DFT results

Crystal	Symmetry	Method	Calculated smallest direct band-gap energy Eg,dir [eV]
SnGeTe₂	R3m, no. 160	HSE06	0.76
TiO(OH)2	Pbam	r2SCAN	2.31
CaAlB3O7	Cmme	HSE06	7.26
GaIn₂ScCl₆	Fm-3m, no. 225	r2SCAN+rVV10	2.27